Simulation summary

Crystal	Symmetry	Functional	Remark	Highest zone-center phonon [cm-1]
Pt₃CaSi	I4mm	SevenNet-l3i5 (machine-learned potential)	without LO-TO splitting	444
Ca3PdAl3Ge2	P-62m	PBEsol	without LO-TO splitting	313
Sc₂NS	P6₃/mmc	PET-MAD-S 1.6 (machine-learned potential)	without LO-TO splitting	449
Zr₂PS₂	R-3m	rVV10	without LO-TO splitting	370